Simulation summary

Task: estimate the DFT-LDA result for As₂Pd₂Sr [I4/mmm, no. 139] (at 4 gigapascals).
Answer: near-Fermi-level density of states (DOS, window half-width ≈ 0.2 eV) 0.352 states/eV per atom

Task: estimate the DFT (PBE) result for AgInNi [P3m1, no. 156] (uniaxial strain ∥ [1-100]: +2%).
Answer: near-Fermi-level density of states (DOS, window half-width ≈ 0.2 eV) 0.470 states/eV per atom

Task: estimate the DFT-LDA result for CoFeSi₄ [R-3m, no. 166] (-1.2% equibiaxial strain in (0001)).
Answer: near-Fermi-level density of states (DOS, window half-width ≈ 0.2 eV) 0.588 states/eV per atom

Q: What does rSCAN give for TiCoNi2Al4 [Pm] (on the lattice of TiCoNi2Si4)?
A: The near-Fermi-level density of states (DOS, window half-width ≈ 0.2 eV) is 0.536 states/eV per atom.

Q: What does DFT (PBEsol) give for Ba₂BiNbO₆ [P4/mmm, no. 123]?
A: The near-Fermi-level density of states (DOS, window half-width ≈ 0.2 eV) is 0.118 states/eV per atom.

Task: estimate the BLYP result for MoSi₆W₂ [C2/m, no. 12] (uniaxial strain ∥ [001]: -1.2%).
Answer: near-Fermi-level density of states (DOS, window half-width ≈ 0.2 eV) 0.087 states/eV per atom

Task: estimate the AM05 result for TiAgGa2 [Fm-3m] (on the lattice of TiAgAl2).
Answer: near-Fermi-level density of states (DOS, window half-width ≈ 0.2 eV) 0.914 states/eV per atom and mean magnitude of the group velocity on the Fermi surface 2.893 10⁵ m/s

Task: estimate the DFT (PBE) result for AlLi₃ [I4/mmm, no. 139].
Answer: near-Fermi-level density of states (DOS, window half-width ≈ 0.2 eV) 0.394 states/eV per atom and mean magnitude of the group velocity on the Fermi surface 6.944 10⁵ m/s

Task: estimate the DFT (PBEsol) result for Ba₂O₆RuSn [P4/mmm, no. 123] (with the lattice vectors of Sr₂RuSnO₆).
Answer: near-Fermi-level density of states (DOS, window half-width ≈ 0.2 eV) 0.437 states/eV per atom, DOS spin polarization near E_F 6.04 % and largest local magnetic moment (spin contribution) 0.223 μB

Task: estimate the DFT (PBE) result for AlSbV₆ [Pm-3, no. 200].
Answer: near-Fermi-level density of states (DOS, window half-width ≈ 0.2 eV) 1.512 states/eV per atom

Q: What does r2SCAN meta-GGA give for AuSbSeTe [R3m, no. 160]?
A: The near-Fermi-level density of states (DOS, window half-width ≈ 0.2 eV) is 0.311 states/eV per atom and the mean magnitude of the group velocity on the Fermi surface is 8.887 10⁵ m/s.

Q: What does DFT (PBEsol) give for Al₇Co [P-6m2, no. 187]?
A: The near-Fermi-level density of states (DOS, window half-width ≈ 0.2 eV) is 0.439 states/eV per atom, the DOS spin polarization near E_F is -10.22 % and the largest local magnetic moment (spin contribution) is 0.410 μB.

Q: What does r2SCAN meta-GGA give for cobalt mononitride (CoN) [F-43m, no. 216] (uniaxial strain ∥ [111]: -2.4%)?
A: The near-Fermi-level density of states (DOS, window half-width ≈ 0.2 eV) is 0.710 states/eV per atom, the mean magnitude of the group velocity on the Fermi surface is 5.000 10⁵ m/s, the ΔE vs. the undeformed cell is 2.995 meV per atom and the uniaxial normal stress (compression negative) is -4.388 GPa.

Task: estimate the PBE+D3(BJ) result for Ga₅S₂Te₃ [I4/mmm, no. 139].
Answer: near-Fermi-level density of states (DOS, window half-width ≈ 0.2 eV) 0.351 states/eV per atom

Q: What does SCAN give for O₄TiW [I-4m2, no. 119] (-1% equibiaxial strain in (001))?
A: The near-Fermi-level density of states (DOS, window half-width ≈ 0.2 eV) is 0.293 states/eV per atom.

Task: estimate the r2SCAN meta-GGA result for Mo₅W₂ [C2/m, no. 12] (at 5 gigapascals).
Answer: near-Fermi-level density of states (DOS, window half-width ≈ 0.2 eV) 0.522 states/eV per atom

Q: What does DFT (PBEsol) give for Cr₃Mn₃Pt₂ [P-6m2, no. 187]?
A: The near-Fermi-level density of states (DOS, window half-width ≈ 0.2 eV) is 1.020 states/eV per atom.

Task: estimate the DFT (PBEsol) result for C15 HfW2 [Fd-3m].
Answer: near-Fermi-level density of states (DOS, window half-width ≈ 0.2 eV) 0.434 states/eV per atom

Task: estimate the r²SCAN+rVV10 result for MoSe₂Te₂V [P-6m2, no. 187].
Answer: near-Fermi-level density of states (DOS, window half-width ≈ 0.2 eV) 0.078 states/eV per atom, DOS spin polarization near E_F -91.75 % and largest local magnetic moment (spin contribution) 1.114 μB

Q: What does DFT (PBE) give for Ta2AsP [P-6m2]?
A: The near-Fermi-level density of states (DOS, window half-width ≈ 0.2 eV) is 0.157 states/eV per atom.

Task: estimate the DFT-LDA result for ClNZr₂ [P-6m2, no. 187].
Answer: near-Fermi-level density of states (DOS, window half-width ≈ 0.2 eV) 0.369 states/eV per atom and mean magnitude of the group velocity on the Fermi surface 3.957 10⁵ m/s

Task: estimate the DFT (PBEsol) result for GeP₂Si [Cm, no. 8] (ε_biax = +4.5% in the (010) plane, all other strains zero).
Answer: near-Fermi-level density of states (DOS, window half-width ≈ 0.2 eV) 0.214 states/eV per atom, mean magnitude of the group velocity on the Fermi surface 11.86 10⁵ m/s, ΔE vs. the undeformed cell 42.46 meV per atom and ⟨σ_∥⟩ (tension positive) 8.242 GPa

Q: What does TPSS give for I₂MoP₂W [P-6m2, no. 187] (at 4 gigapascals)?
A: The near-Fermi-level density of states (DOS, window half-width ≈ 0.2 eV) is 0.591 states/eV per atom.

Q: What does DFT (PBEsol) give for BiVSi2S2 [P4mm]?
A: The near-Fermi-level density of states (DOS, window half-width ≈ 0.2 eV) is 0.544 states/eV per atom, the DOS spin polarization near E_F is 41.09 % and the largest local magnetic moment (spin contribution) is 0.826 μB.